First-principles data

A (100) film of IrB (about 8 Å thick, with Co for the outermost Ir) was studied in r²SCAN, where its net magnetic moment equals 0.2 μB/atom.
Mn2Fe (space group C2/c) was studied in GGA-PBEsol, where its formation energy equals -0.1 eV/atom.